{"compound": "orthorhombic FeRbBO3", "space_group": "No. 19", "method": "r2SCAN", "net magnetic moment μ [μB/atom]": 0.00}
{"compound": "orthorhombic VFeBa2O6", "space_group": "No. 25", "method": "PBE", "net magnetic moment μ [μB/atom]": 0.40}